crystal, case, method, remark, result
surface reaction between RhF5* and AlH3F* giving RhHF5* and AlH2F* on rhodium (111), -, harmonic transition-state theory on optB88-vdW//rev-vdW-DF2, "the same calculation in rev-vdW-DF2 missed its lab check on barriers; a bond is so stretched that an adsorbate may be little more than its pieces; a much lower path may exist; only an estimate, as no saddle converged; further bonds break past the saddle", "common logarithm of the rate constant of the back reaction in s⁻¹ per site, at 300 °C and unit coverages 3.0"
bare Mo(110), "N atom (bonded to 2 C and Ti, and to Mo of the surface; one of 3 alike) of intact adsorbed Ti(NMe2)4, coverage 0.89 per nm²", r2SCAN ΔSCF on r2SCAN+rVV10 geometries, not checked against measurements, "N 1s binding energy shift with respect to N bound to 2 C and one Ti in gas-phase TDMAT (work function of the adsorbate-free surface added) 0.44 eV; initial-state part of the N 1s shift (relative to N bonded to 2 C and Ti in gaseous Ti(NMe2)4, after adding the adsorbate-free surface's work function) 2.52 eV; final-state (screening) part of the N 1s shift (relative to N bonded to 2 C and Ti in gaseous Ti(NMe2)4, after adding the adsorbate-free surface's work function) -2.08 eV"
reaction Ru(EtCp)(dmpd)* → Ru(dmpd)* + (EtCp)* on Ru(0001), "dmpd: 2,4-dimethylpentadienyl", harmonic transition-state theory on r2SCAN+rVV10//rev-vdW-DF2, "the same calculation in rev-vdW-DF2 missed its lab check on barriers; an adsorbed state has a lower form, perhaps behind a barrier; a lower path, on which other bonds change too, may exist; DFT didn't follow the whole path; the saddle is mainly another motion than the bond's breaking", log10 of the forward rate constant in s⁻¹ at 200 °C 2.5; log10 of the forward rate constant in s⁻¹ at 300 °C 4.2; log10 of the forward rate constant in s⁻¹ at 400 °C 5.4
one oxygen atom introduced into the amorphous TiSi structure, "averaged over cells, tunneling neglected", RPBE + harmonic transition-state theory on rescaled r2SCAN geometries and vibrations, "not checked against measurements; a site's energy may be too low, if the glass itself settled; a most stable site has a host atom moved to another place, and a lower one may have been missed; for H in metallic glasses such barriers are mostly above the measured ones; a learned potential made the glass; may be off by several orders of magnitude", "log10 diffusivity (m²/s, 25 °C) -37.5; log10 diffusivity (m²/s, 100 °C) -31.2; log10 diffusivity (m²/s, 400 °C) -20.2"